Calculated properties

Crystal  Symmetry  Case  Method  Result
tetragonal MgHgSn2P4  #82  -  DFT-LDA  calculated direct band gap 0.618 eV
Cs2Ba2BiSb  P-4m2  -  HSE06 hybrid DFT  calculated direct band gap 1.198 eV
AuGaO2  R-3m  at 5 GPa  r2SCAN meta-GGA  calculated direct band gap 2.220 eV
rhombohedral Ga4Al3P3Sb4  #160  [0001]–[1-100] shear strain: +2.25%  HISS  calculated direct band gap 0.498 eV; strain-induced change in total energy 1.583 meV per atom; σ_shear 0.909 GPa
tetragonal Cs2TaSBr5  #107  -  rev-vdW-DF2  calculated direct band gap 1.759 eV
HgP2  Pna21  -  optB88-vdW  calculated direct band gap 1.346 eV
hexagonal WN2 (tungsten dinitride)  #187  under biaxial strain of +1.2% in the (10-10) plane  DFT (PBEsol)  calculated direct band gap 1.279 eV
monoclinic SrMg3SnN4  #8  under biaxial strain of +2.25% in the (001) plane, other dimensions fixed  DD-r2SCANH  calculated direct band gap 2.484 eV
PbZn3SSe3  Cm  -  r2SCAN50+SOC  calculated direct band gap 4.635 eV
rhombohedral LaIrH6  #166  under biaxial strain of -1.2% in the (11-20) plane  LDA+SOC  calculated direct band gap 2.608 eV
NbIrSn  F-43m  -0.8% biaxial strain in the (001) plane  HSE06 hybrid DFT  calculated direct band gap 1.762 eV
BaAl2SiSe6  P1  +1.2% biaxial strain in the (010) plane  evGW0@PBEsol  calculated direct band gap 3.849 eV